Simulation summary

Y2Mg3Ag5 in Amm2, same cell size and shape as Y2Mg3Cd5 / r2SCAN / mean nearest-neighbour distance: 2.837 Å / mean first-shell distance at the Ag site: 2.872 Å